Simulation summary

crystal	space group	method	ω$_{ln}$ [meV]	clean-limit London penetration depth [nm]	clean-limit coherence length [nm]	superconducting gap variation over the Fermi surface [%]	λ$_{ep}$⟨(ħω)²⟩ [meV²]
ScZrN2	R-3m	PBEsol	41.1	36	418	37	1050